Computed values

dissociation of adsorbed SiHCl3 into adsorbed SiHCl2 and Cl on the I-covered, Si-terminated NbSi2(10-12) surface (5.2 I nm⁻²), 1.53 nm² cell / RPBE//rev-vdW-DF2 (remark: not checked against measurements; the surface itself rearranges) / reaction energy with each species adsorbed separately -0.14 eV
surface reaction AlF2_ads → AlF_ads + F_ads on single-crystal Pt(111) / RPBE//rev-vdW-DF2 (remark: this method puts whole depositions too far uphill) / reaction energy with each species adsorbed separately 1.51 eV